Calculated properties

We ran DFT-r2SCAN on Ag substituting for Rh at the Σ3 (112)[1-10] symmetric tilt grain boundary in CsCl-type RhAl (substituting for Rh 1.4 Å from the boundary plane, one solute atom per 0.87 nm²) (remark: not checked against measurements) and found that its segregation energy from a substitutional site in bulk RhAl (negative if bound) is -1.00 eV.